DFT results

crystal & system & method & minimum N-Cu distance between adsorbate N and surface Cu [Å] \\
\hline
aniline adsorbed on clean Cu(111) & intact molecule, surface coverage 1.14 nm^-2 & vdW-DF2 & 2.40 \\